[PBEsol] intergranular diffusion of nitrogen along the Σ5(210)[001] symmetrical tilt boundary of bcc tungsten (remark: the same calculation in r2SCAN missed its lab check): ΔE for moving the solute from its most stable bulk W site to the segregation site (negative = downhill) = -2.84 eV